formula	space group	method	bulk modulus [GPa]
Ta5Cr2C5	I4/mmm, no. 139	r²SCAN	223